Calculated properties

intermetallic BaAgBi (P6_3/mmc)
functional: DFT (PBEsol)
lowest optical phonon at the zone centre (negative if imaginary): 27.99 cm⁻¹